With ωB97X-D3(BJ), we obtain for the prereactive complex in the gas-phase abstraction reaction of Cl atoms with RhH(CO)4 forming Rh(CO)4 and HCl (spin-1/2 state) a Rh-H bond length (bond that breaks during the reaction) of 1.56 Å, a Rh-H MBO (bond broken on reaction) of 0.88, a d(Cl–H) for the bond formed by the reaction of 2.78 Å and a Mayer bond order of the new Cl–H bond made by the reaction of 0.03.
Calculations on gas-phase abstraction from RhH(PF3)4 by CH3 to form Rh(PF3)4 and CH4 with ωB97X-D3(BJ) yield a bond length r(Rh–H) (reactant 1, reacting bond) of 1.59 Å, a Mayer bond index for the Rh-H bond that reacts in the first reactant of 0.77 and a Hirshfeld charge q_Rh in reactant 1 of -0.02 e.